First-principles data

diffusion of N along the Mo(110)–β-Si3N4(0001) coincidence boundary, 15:2 coincidence cell, rotation angle 19.5°, Si3N4 strained by 3.6% and 1.5% by r²SCAN (remark: this method missed its lab check; an idealized interface) → energy of the substitutional N above the most stable state of N there 1.10 eV, energy of the interstitial N above the most stable state of N there 0.00 eV